DFT results

DFT (r2SCAN) predicts that In3Al2P5 (R3m) has a ΔHf of -0.49 eV atom⁻¹. Experiment gives BaWO4 (I41/a) a formation enthalpy of -402 kcal/mol (298 K). DFT (LDA) gives scheelite-type BaWO4 (I41/a, tetragonal) a ΔHf of -3.05 eV atom⁻¹. DFT (r2SCAN) predicts that trigonal Lu3C2 (P-3m1, trigonal) has a ΔHf of -0.56 eV atom⁻¹. DFT (PBEsol) gives trigonal HgBiP (P3m1, trigonal) a ΔHf of 0.12 eV atom⁻¹. PET-OMAD-S (machine-learned potential) gives orthorhombic CdMg2S2Se (Cmc21, orthorhombic) a ΔHf of -1.11 eV atom⁻¹. DFT (r2SCAN) gives rhombohedral ordered Na2S0.5Se0.5 (R-3m, rhombohedral) a ΔHf of -1.28 eV atom⁻¹. vdW-DF2 predicts that rhombohedral P2Te2S (R-3m, rhombohedral) has a ΔHf of 0.17 eV atom⁻¹. DFT (r2SCAN) gives rhombohedral La2GaTe (R-3m, rhombohedral) a ΔHf of -1.19 eV atom⁻¹. DFT (r2SCAN) predicts that CaAlGaSe4 (Ama2) has a ΔHf of -1.28 eV atom⁻¹. DFT (r2SCAN) gives orthorhombic PdO2F (C2221, orthorhombic) a ΔHf of -0.57 eV atom⁻¹. rVV10 gives trigonal Sn2PtS4Se2 (P3m1, trigonal) a ΔHf of -0.42 eV atom⁻¹. MS-PBEl predicts that orthorhombic Ga3BNAs3 (Pmm2, orthorhombic) (remark: doubtful: it includes the strain energy of another functional's geometry) has a ΔHf of -0.04 eV atom⁻¹. DFT (LDA) predicts that monoclinic CdSn2IBr5 (Cm, monoclinic) (remark: doubtful: it includes the strain energy of another functional's geometry) has a ΔHf of -0.98 eV atom⁻¹. DFT (PBEsol) predicts that trigonal Pb2SnSSe2 (P-3m1, trigonal) has a ΔHf of -0.51 eV atom⁻¹. AM05 gives monoclinic PbSiGe4 (Cc, monoclinic) (remark: doubtful: it includes the strain energy of another functional's geometry) a ΔHf of 0.13 eV atom⁻¹. DFT (PBEsol) predicts that tetragonal Sc2TiSnN (P4/mmm, tetragonal) has a ΔHf of -1.19 eV atom⁻¹. PET-OMat-S (machine-learned potential) gives orthorhombic InAlB2P4 (Pmm2, orthorhombic) a ΔHf of -0.10 eV atom⁻¹. MS2 predicts that rhombohedral BaSnS3 (R-3c, rhombohedral) (remark: doubtful: it includes the strain energy of another functional's geometry) has a ΔHf of -1.19 eV atom⁻¹. DFT (r2SCAN) predicts that cubic MgCdGa4O8 (F-43m, cubic) has a ΔHf of -2.10 eV atom⁻¹. MACE-MPA-0 (machine-learned potential) predicts that cubic Cs2LiSb (F-43m, cubic) has a ΔHf of -0.25 eV atom⁻¹. SevenNet-l3i5 (machine-learned potential) gives tetragonal VGaFe2 (P4/mmm, tetragonal) a ΔHf of -0.24 eV atom⁻¹. RPA@r²SCAN predicts that CuSnSb (P3m1) (remark: doubtful: it includes the strain energy of another functional's geometry) has a ΔHf of 0.10 eV atom⁻¹. MACE-MPA-0 (machine-learned potential) predicts that tetragonal NaCuGaBO4 (I-4, tetragonal) has a ΔHf of -1.77 eV atom⁻¹. DFT (r2SCAN) predicts that trigonal Zn6S3Se2Te (P3m1, trigonal) has a ΔHf of -0.83 eV atom⁻¹. DFT (r2SCAN) gives Sc4Au6CuAg (I4mm) a ΔHf of -0.75 eV atom⁻¹. DFT (PBEsol) gives orthorhombic ordered Rb0.5Li0.5Br (Immm, orthorhombic) a ΔHf of -1.76 eV atom⁻¹. r²SCAN+rVV10 predicts that Sn3PbS8 (R-3) has a ΔHf of -0.32 eV atom⁻¹. DFT (r2SCAN) gives hexagonal HfScB4 (P6/mmm, hexagonal) (superlattice, 2/2 stacking) a ΔHf of -1.00 eV atom⁻¹. hybrid DFT (HSE06) gives rhombohedral RbLi2Sb (R-3m, rhombohedral) (remark: doubtful: it includes the strain energy of another functional's geometry) a ΔHf of -0.64 eV atom⁻¹. DFT (r2SCAN) gives CsKBiF6 (P3m1) a ΔHf of -2.61 eV atom⁻¹. hybrid DFT (HSE06) gives tetragonal WVIr2 (P4/mmm, tetragonal) (remark: doubtful: it includes the strain energy of another functional's geometry) a ΔHf of -0.46 eV atom⁻¹. DFT (PBEsol) predicts that trigonal AuPd2Sn (P3m1, trigonal) has a ΔHf of -0.02 eV atom⁻¹.